Mg2VI6 (P-31m, No. 162) by r²SCAN+U+rVV10 -> mean electron mass 4.20 m_e
C8H5ClN2O6 (P-1, No. 2) by r²SCAN+rVV10 -> mean electron mass 9.40 m_e
Li2GaBO4 (I-4, No. 82) by r2SCAN meta-GGA -> mean electron mass 0.56 m_e
Zn2Si2AsP3 (C2, No. 5) by r2SCAN meta-GGA -> mean electron mass 0.39 m_e